Formula, Symmetry, Theory, Average volume per atom [Å3/atom]
Au6CaSr2, "P6/mmm, no. 191", r²SCAN, 25
RePO3Cl6, "P2_1/c, no. 14", r2SCAN+rVV10, 22